Calculated properties

With the study of a defect (r2SCAN, along one configuration coordinate), we obtain for a cadmium atom occupying an aluminum lattice site (CdAl) in monoclinic Al₇GaN₈ [Cm] a FWHM of the defect emission band at room temperature of 0.46 eV and a Huang-Rhys factor of the defect of 6.3. With r²SCAN, we obtain for trigonal NZr₂ [P-3m1] a shear modulus of 72 GPa and an elastic modulus (E) of 189 GPa.